DFT results

Compound; Case; Functional; Remark; Ionisation energy [eV]
GeSSe; atomically thin sheet, with the lattice vectors of SnSSe; DFT (PBEsol); doubtful; 6.31
CdInAlO4; atomically thin sheet; HSE06@PBE; doubtful; 6.09